Computed values

LiGaO₂ (010) (β-NaFeO2 structure)–Au (111) interface by r2SCAN+rVV10 with HSE06 band edges -> Schottky barrier Φn 2.28 eV
MgGeP₂ (101) [I4̄2d] with an AgInS₂ (101) [I4̄2d] overlayer by r2SCAN+rVV10 -> distance between the closest film and substrate atoms 2.38 angstrom
amorphous SiO₂/predominantly crystalline HfO₂ with an oxide layer of 50% beryllium and 50% thulium by DFT-r2SCAN (remark: a learned potential made the glass) -> Vth change -0.060 V, added thickness 1.783 angstrom, energy relative to the crystalline oxide, normalised per cation 0.303 eV
P63/mcm Ti5Si3(10-10) on F-43m InP(110) by r2SCAN+rVV10 -> shortest nearest-neighbor distance across the interface 2.43 angstrom, interface dipole potential -0.71 eV
Mg0.125Cd0.125Zn0.75O/Cd0.0625Zn0.9375O on In0.1875Al0.8125N(0001) by HSE06 + spin-orbit coupling (remark: this method failed a lab check: barrier for holes) -> band offset VBM(Mg₀.₁₂₅Cd₀.₁₂₅Zn₀.₇₅O) − VBM(Cd₀.₀₆₂₅Zn₀.₉₃₇₅O) -0.116 eV
HfO₂ (111̄) [P2₁/c]/La₂SiO₅ (010) [P2₁/c] by r2SCAN+rVV10 with HSE06 band edges -> band offset VBM(HfO₂) − VBM(La₂SiO₅) 0.18 eV, band offset CBM(HfO₂) − CBM(La₂SiO₅) -0.40 eV
MoS₂ (0001) [R3m] with an Al₂O₃ (0001) [R3̄c] overlayer by r2SCAN+rVV10 -> interfacial work of separation 0.43 J/m², shortest nearest-neighbor distance across the interface 2.78 angstrom, interface dipole potential 0.66 eV
CuS/CdS (0001) by DFT-r2SCAN -> γ_int 0.73 J/m²
GaP/GaAs₁₋ₓPₓ (x = 0.5) heterostructure grown on GaP(001) by HSE06 + spin-orbit coupling -> band offset CBM(GaAs₀.₅P₀.₅) − CBM(GaP) -0.011 eV, band offset VBM(GaP) − VBM(GaAs₀.₅P₀.₅) -0.392 eV, theoretical band gap Eg of GaP 2.218 eV, theoretical band gap Eg of GaAs₀.₅P₀.₅ 1.816 eV
Ta (100) [Im3̄m] on a GeAsSe (001) [Pnna] substrate by r2SCAN+rVV10 with HSE06 band edges (remark: this method failed a lab check: a barrier's change between two metals on one substrate) -> Schottky barrier Φn 1.21 eV, Schottky barrier Φp 1.06 eV
Zr₃O (101̄1) [R3̄c] with a ThTe (110) [Pm3̄m] overlayer by r2SCAN+rVV10 -> interfacial work of separation 2.06 J/m², shortest nearest-neighbor distance across the interface 2.40 angstrom, CPD -0.58 eV
Nb₂CS₂–PbI₂ monolayer interface by r2SCAN+rVV10 with HSE06 band edges (remark: this method failed a lab check: a barrier's change between two contacts, against spectra) -> Schottky barrier Φp 1.015 eV
NiSi₂/Ga₂AsP (001) by r2SCAN with HSE06 band edges (remark: this method failed a lab check: a barrier's change between two contacts on one III–V crystal; this method failed a lab check: a barrier's change between two nitrides or other such compounds on Si or Ge) -> Schottky barrier Φn 1.36 eV, Schottky barrier Φp 0.45 eV
CaPtF₆ (011̄2) [R3̄] with a WC (112̄0) [P6̄m2] overlayer by r2SCAN+rVV10 -> shortest nearest-neighbor distance across the interface 2.04 angstrom, interface dipole potential -1.04 eV
InSb (110) [F4̄3m] with a Pt₂Si (112) [I4/mmm] overlayer by r2SCAN+rVV10 -> shortest nearest-neighbor distance across the interface 2.63 angstrom, interface dipole potential 1.13 eV
Ta₂C/AlGaN₂ (0001̄) by DFT-r2SCAN -> γ_int -0.53 J/m²